DFT results

Formula  Case  Theory  Remark  Result
O vacancy in the vicinity of the a-InGaZnO₄/a-SiO₂ interface  6.4 Å into the amorphous InGaZnO4 from interface 1  DFT-HSE06  one site in one model; one charge is only metastable; the glass itself may hold the carrier; a nearby site is lower; a lower state of another sort isn't counted; a lower structure may be missing; this method missed its lab check  thermodynamic transition level ε(+2/+1) relative to the valence band maximum of amorphous InGaZnO₄ 3.10 eV; thermodynamic transition level ε(+2/0) relative to the valence band maximum of amorphous InGaZnO₄ 2.64 eV
an O vacancy with added N near the interface of amorphous Al2O3 on amorphous InGaZnO4  6.4 Å into the amorphous InGaZnO4 from interface 1  DFT-HSE06  one site in one model; a metastable level; this method missed its lab check  thermodynamic transition level ε(0/-1) relative to the valence band maximum of amorphous InGaZnO₄ 1.49 eV